| Crystal | Space group | System | Theory | Formation energy [eV] |
|---|---|---|---|---|
| calcium metagermanate perovskite | Pnma | point defect V_Ge^{0}, under germanium-rich conditions | r2SCAN | 9.72 |